Crystal & Symmetry & System & Functional & Remark & Result \\
\hline
Mo2O3 & R-3c & transition: Néel & HSE06 fit to orders & - & mean-field Néel temperature T_N from HSE06 energy mapping 1785 K; Weiss temperature θ from exchange constants fitted to HSE06 spin-configuration energies -2150 K; magnon bandwidth from HSE06 energy mapping 299 meV; HSE06 magnon velocity v$_{m}$ by the energy-mapping method 84.3 km/s \\
apatite-type Sr$_{5}$V$_{3}$O$_{12}$F & - & - & derived from DFT (r²SCAN) & - & starting DFT (r2SCAN) gap for G0W0 4.54 eV \\
Ag$_{2}$ScSbO$_{5}$ & P3 & - & r²SCAN+rVV10 & - & density ρ 6.49 g/cc; E$_{compound}$ − E$_{competing}$ phases 43 meV atom⁻¹; cohesive energy 4.82 eV per atom \\
BiCu$_{3}$O$_{4}$ & P2$_{1}$/c & - & r²SCAN+rVV10 & - & theoretical electronic band gap 0.31 eV \\
NbRuWTe6 & Cm & - & r²SCAN+rVV10 & - & ΔH$_{f}$ -0.22 eV per atom \\
HfV$_{2}$O$_{5}$ & P2$_{1}$/c & - & r²SCAN+U & - & ΔH$_{f}$ -3.01 eV per atom \\
Bi$_{2}$WO$_{7}$ & P$\bar{1}$ & - & r²SCAN+rVV10 & - & largest atomic magnetic moment 0.53 μ_B; magnetization 0.00 T; FM stabilisation energy against the most favourable competing order -11 meV per magnetic atom \\
AgAlO$_{2}$ & I$\bar{4}$m2 & - & r²SCAN & - & shear modulus 25 GPa; elastic modulus 69 GPa \\
TiMn2C2 & P-3m1 & - & r²SCAN & - & ΔH$_{f}$ -0.36 eV per atom \\
ZrNF & F$\bar{4}$3m & - & the relaxation of a second structure type (r²SCAN) & - & uncorrected DFT energy gap in the ZrBeSi structure type 0.99 eV \\
ScRhCu$_{2}$ & P4$_{2}$/mmc & - & r²SCAN & - & density ρ 8.07 g/cc; E$_{compound}$ − E$_{competing}$ phases 150 meV atom⁻¹; cohesive energy 4.70 eV per atom; total density of states (TDOS) at E$_{F}$ 0.51 per eV per atom \\
YZrIrO$_{6}$ & Pc & - & r²SCAN & - & cell volume per atom 12.3 Å³ per atom \\
Ba$_{2}$CuInS$_{4}$ & P2$_{1}$/m & - & r²SCAN & - & density ρ 4.61 g/cc; E$_{compound}$ − E$_{competing}$ phases 35 meV atom⁻¹; cohesive energy 4.29 eV per atom \\
Dy$_{2}$PdGeO$_{6}$ & P$\bar{1}$ & - & r²SCAN & - & ΔH$_{f}$ -2.62 eV per atom \\
ZrSiTe4 & Cmc21 & - & r²SCAN+rVV10 & - & density ρ 5.95 g/cc; E$_{compound}$ − E$_{competing}$ phases 14 meV atom⁻¹; cohesive energy 4.04 eV per atom \\
NaSrNbVO$_{6}$(100) surface & I4$_{1}$22 & - & r²SCAN & - & specific surface energy 0.99 J/m2 \\
V2Fe4Si5 & Ibam & u: 7.6, double counting: fixed, kelvin: 600 & PBEsol+DMFT at 600 K with U = 7.6 eV and a fixed double counting, paramagnetic & - & DMFT-calculated electronic gap of the paramagnet 0.0 eV; DFT+DMFT mass enhancement factor 1.96; DMFT Sommerfeld coefficient C$_{el}$/T per formula unit 62.9 mJ/(mol K²); largest PM-state long-lived site magnetic moment along one axis calculated with DMFT 0.75 μ_B; largest instantaneous local magnetic moment along one axis from DMFT 1.95 μ_B \\
MoSeF$_{7}$ & P2$_{1}$ & - & r²SCAN+U+rVV10 & - & density ρ 3.81 g/cc; E$_{compound}$ − E$_{competing}$ phases 26 meV atom⁻¹ \\
AlNbMoO$_{7}$ & P2$_{1}$ & - & r²SCAN+rVV10 & - & density ρ 4.76 g/cc; E$_{compound}$ − E$_{competing}$ phases 35 meV atom⁻¹; cohesive energy 6.33 eV per atom \\
Pd$_{2}$GaAs & Pmn2$_{1}$ & - & r²SCAN & - & ΔH$_{f}$ -0.49 eV per atom \\
Au2ScRuO6 & Pmma & - & r²SCAN & the magnetic order is undecided & largest atomic magnetic moment 0.64 μ_B; magnetization 0.09 T; magnitude of the spin polarization at the Fermi level 91 %; FM stabilisation energy against the most favourable competing order 0.0 meV per magnetic atom \\
LaNiB & Pnma & - & r²SCAN & - & cell volume per atom 17.1 Å³ per atom \\
Ba$_{13}$Nb$_{6}$Mo$_{10}$O$_{48}$ & C2 & - & GGA-PBEsol & - & compression modulus 197 GPa \\
CuO$_{2}$ & Pbca & - & r²SCAN+U & - & ΔH$_{f}$ -0.42 eV per atom \\